Simulation summary

compound, symmetry, system, functional, remark, calculated electronic band gap [eV], experimental value
Ir4Sb4TeS3, R3, on the lattice of Ir4Bi4TeS3, revPBE0, -, 2.38, -
wurtzite ZnO, P63mc, +0.75% shear strain between [11-20] and [1-100], HSE06, -, 2.46, unstrained ZnO (P63mc): band gap 3.2 eV (300 K)
WTiTe4, Cmm2, -, HSE06, -, 0.00, -
W5Se8, C2/m, on the lattice of W5Te8, LDA, -, 0.00, -
LaBaO2Br, I4mm, -, r2SCAN, doubtful: two programs disagree under PBEsol, 3.78, -
TiFe2In, P4/mmm, -, MS0, doubtful, 0.00, -
Ca2NCl, R-3m, -, AM05, -, 2.32, -
NbRuMo4, Cmmm, -, HISS, -, 0.00, -
C7H6N4S, P-1, at 1 GPa, r²SCAN+D3(BJ), -, 2.08, -
KRb3Li4Te4, I4mm, -0.5% biaxial strain in the (001) plane, HISS, -, 3.44, -
Y4P3Bi, Cmmm, -, PBEsol, -, 0.00, -
V7Ru, I4/mmm, -4.5% uniaxial strain along [001], r2SCAN, -, 0.00, -